Crystal  System  Theory  Remark  Result
bare β-Si3N4(0001)  surface N atom (bonded to 3 Si, and to Al of the adsorbate; 1.5 Å below the adsorbate-free surface's top heavy atom) beside the adsorbed product of the step AlMe2(OiPr) → AlMe(OiPr)* + Me*, coverage 0.67 per nm²  r2SCAN ΔSCF on r2SCAN+rVV10 geometries  its lab check passed, but had no case like this; the surface is metastable, as it has a lower form; the product may have lower forms  N 1s binding energy (referenced to the vacuum level of the adsorbate-free surface, calibrated to one measured line) 402.88 eV; N 1s binding energy shift relative to the substrate peak 0.24 eV; initial-state term of ΔEB(N 1s) relative to the substrate line 0.33 eV; N 1s XPS shift due to final-state effects, measured from the substrate's own peak -0.09 eV
pristine copper (100) substrate  N atom (bonded to 2 C and Hf, and to Cu of the surface; one of 3 alike) of intact adsorbed HfCp(NMe2)3, adsorbed at a surface density of 0.99 × 10¹⁴ per cm²  r2SCAN ΔSCF on r2SCAN+rVV10 geometries  its lab check passed, but had no case like this  N 1s core-level binding energy relative to EF (calibrated against one experimental peak) 398.78 eV